DFT results

- orthorhombic FeGeOSe (space group Pca2$_1$), 2D slab, N = 2 layers: r2SCAN+rVV10 (remark: not the ground state) magnetic moment per atom 1.00 μB/atom
- cubic intermetallic Ti$_3$Mn$_4$Cr (space group Im$\bar{3}$m): LDA (remark: doubtful: the smearing may have much effect on the result) magnetic moment per atom 0.00 μB/atom
- orthorhombic intermetallic Ni$_3$Cu (space group Imm2): PBEsol magnetic moment per atom 0.37 μB/atom
- vanadium cobalt arsenide (VCoAs), thin film exposing the (110) face, film thickness ~8 Å, plane indexed on the ordered lattice, Ru replacing the outermost Co atoms: r2SCAN magnetic moment per atom 0.17 μB/atom
- intermetallic EuHg$_3$, thin film exposing the (0001) face, about 8 Å thick, with yttrium in place of the outermost europium: HSE06 magnetic moment per atom 0.77 μB/atom
- cubic cesium sodium chromium fluoride (Cs$_2$NaCrF$_6$) (space group Fm$\bar{3}$m), (110) surface plane, slab thickness = 9.2 Å: PBEsol magnetic moment per atom 0.30 μB/atom
- rock-salt dysprosium monoselenide (001) surface, slab thickness = 11.5 Å: PBEsol magnetic moment per atom 2.21 μB/atom
- Cr2AlInSe6 (space group Cm): LDA magnetic moment per atom 0.60 μB/atom